We ran ωB97M-V/SMD//B3LYP-D4 on the second intermediate in the aqueous cleavage of the Si-Ge bond of SiH-Ge at a corner of a ten-atom cage cut from silicon and capped with H, as on a (111) face, with Si elsewhere (a cluster model of SiGe) by F⁻ (3 further explicit waters, etchant at 1 mol/L, associative path; at this point: with the bond broken and a new group on the center) and found that its Si-Ge Wiberg bond order (bond to the leaving group) is 0.08, its intrinsic atomic orbital charge on the central Si is 0.66 e, its intrinsic atomic orbital charge on the leaving Ge is -0.30 e and its Si-F Wiberg bond order (new bond) is 0.51.

We ran ωB97M-V/SMD//B3LYP-D4 on the intermediate in the aqueous oxidation of the Si-Ge bond of Si(GeH3)2(OH)-GeH3 (a cluster model of SiGe) by peracetic acid with HF (3 further explicit waters, etchant at 1 mol/L, its parts already together, multistep oxidation; at this point: adduct) and found that its Si-Ge Wiberg bond order (bond to the leaving group) is 0.87, its intrinsic atomic orbital charge on the central Si is 0.83 e and its intrinsic atomic orbital charge on the leaving Ge is 0.16 e.

When the intermediate in the aqueous oxidation of the Si-Ge bond of SiH2(OH)-GeH3 (a cluster model of SiGe) by H2O2 with NH3 (3 further explicit waters, etchant at 1 mol/L, its parts already together, multistep oxidation; at this point: adduct) is calculated with ωB97M-V/SMD//B3LYP-D4, the Si-Ge Wiberg bond order (bond to the leaving group) is 0.89, the intrinsic atomic orbital charge on the central Si is 0.91 e and the intrinsic atomic orbital charge on the leaving Ge is 0.11 e.